{"formula": "Ir(111) (clean surface)", "case": "ordered monolayer of the thiol C7H8S (R-SH → RS* + ½ H2, R = benzyl), grafting density 4.49 molecules/nm², 2 per simulation cell", "xc": "r2SCAN+rVV10 on rev-vdW-DF2 geometries", "remark": "this kind of calculation missed its lab check; such changes were mostly too negative", "work function change upon coating [eV]": -1.99}
{"formula": "bare Re(0001)", "case": "ordered monolayer of the carboxylic acid C11H5F17O2 (R-COOH → RCOO* + ½ H2, R = 1H,1H,2H,2H-perfluorodecyl), 3.81 molecules per nm², 1 per cell", "xc": "BEEF-vdW on rev-vdW-DF2 geometries", "remark": "this kind of calculation missed its lab check; such changes were mostly too negative", "work function change upon coating [eV]": 0.44}